Relaxed structures from a DFT study of the reaction SiHCl3* → SiHCl2* + Cl* on Si-terminated C54-TiSi2(111) precovered with 10.3 Cl per nm²

They can include metastable forms and reference structures, such as a clean host or a free molecule. Learned potentials proposed many of the starting structures, and made any amorphous part.

A slab (Cl14Si48Ti24), relaxed in rev-vdW-DF2 with the first 30 atoms held:
86
Lattice="11.8869 0 0 -3.2621 11.4608 0 0 0 27.5" pbc="T T F"
Si 0.07 2.651 6
Si 6.014 2.651 6
Si 2.945 6.471 6
Si 8.889 6.471 6
Si -0.123 10.292 6
Si 5.82 10.292 6
Si 3.042 1.896 6.934
Si 8.986 1.896 6.934
Si -0.026 5.716 6.934
Si 5.917 5.716 6.934
Si 2.849 9.536 6.934
Si 8.792 9.536 6.934
Ti 5.072 0.384 7.256
Ti 11.016 0.384 7.256
Ti 2.004 4.204 7.256
Ti 7.947 4.204 7.256
Ti -1.065 8.024 7.256
Ti 4.879 8.024 7.256
Ti -0.968 3.448 8.19
Ti 4.975 3.448 8.19
Ti 1.907 7.269 8.19
Ti 7.85 7.269 8.19
Ti -1.162 11.089 8.19
Ti 4.782 11.089 8.19
Si 1.062 1.936 8.512
Si 7.005 1.936 8.512
Si 3.937 5.757 8.512
Si 9.88 5.757 8.512
Si 0.868 9.577 8.512
Si 6.812 9.577 8.512
Si 9.956 1.203 9.41
Si 0.95 5.027 9.4
Si 6.88 5.004 9.448
Si -2.136 8.861 9.431
Si 3.969 1.205 9.459
Si 3.781 8.835 9.457
Si -0.199 7.272 9.64
Si 2.91 3.478 9.672
Si 8.889 3.457 9.714
Si 5.787 7.257 9.677
Si 2.695 11.137 9.686
Si 8.631 11.102 9.696
Si -0.029 2.664 10.559
Si -0.242 10.292 10.575
Si 2.859 6.481 10.663
Si 8.838 6.526 10.655
Si 5.746 10.338 10.71
Si 6.032 2.732 10.783
Ti -1.06 4.966 10.967
Ti 7.701 8.748 10.953
Ti 8.075 1.225 11.074
Ti 4.864 5.024 11.107
Ti 2.005 1.156 11.209
Ti 1.832 8.85 11.26
Ti 4.721 8.01 11.837
Ti 4.869 0.381 11.91
Ti 1.799 4.195 11.863
Si 0.739 6.502 11.89
Ti -1.232 8.01 11.917
Ti 10.901 0.379 11.965
Si 3.931 2.804 11.954
Ti 7.962 4.164 11.989
Si 6.825 6.39 11.973
Si -2.333 10.23 12.105
Si 3.715 10.525 12.062
Si 10.09 2.777 12.234
Si 0.448 2.392 13.13
Si 6.655 1.683 13.173
Si 0.284 9.609 13.249
Si 9.702 5.542 13.307
Cl 6.709 8.165 13.339
Cl 2.981 8.007 13.415
Cl 3.027 0.355 13.553
Si 8.879 0.774 13.627
Si 4.3 4.924 13.781
Cl 2.051 5.168 14.119
Cl 9.657 7.583 14.119
Cl 8.459 10.728 14.064
Cl 7.148 3.632 14.217
Cl 4.641 10.382 14.381
Cl 4.154 3.101 14.932
Cl -1.325 4.795 15.066
Cl 0.8 2.178 15.19
Cl 4.989 6.158 15.349
Cl 0.652 9.32 15.289
Cl 9.337 1.534 15.508
